Computed values

Within r2SCAN meta-GGA, ZnMoN2 (R3m) is found to have a bulk modulus of 255 GPa.
Within r2SCAN+rVV10, orthorhombic N1 Te3 Y3 (Imm2) is found to have a bulk modulus of 50 GPa.